Simulation summary

## (101) face of α-cristobalite (SiO2) bearing 4.9 single silanols (≡Si–OH) per square nanometre, reaction O-Si(SiCl3)Cl2* + H2O2 → O-Si(SiCl3)Cl(OOH)* + HCl (co-reactant's ligand exchange; following O-H* + Si2Cl6 → O-Si(SiCl3)Cl2* + HCl; the grafted Si is bonded to one O of the surface; SiCl3 = trichlorosilyl), calculated in a cell of 1.63 square nanometers
HSE06-D3(BJ)//r2SCAN+rVV10 results
calculated thin-slab band gap including surface states before the reaction: 6.80 eV
vacuum-referenced highest occupied level of the unreacted slab: -8.32 eV
slab LUMO energy relative to vacuum before the reaction step: -1.52 eV
calculated band gap of the thin slab after the reaction step (surface states included, any gas-phase product removed): 6.25 eV
vacuum-referenced highest occupied level of the reacted slab once any volatile product has desorbed: -8.23 eV
lowest unoccupied energy level of the product slab with respect to vacuum, without any gaseous by-product: -1.98 eV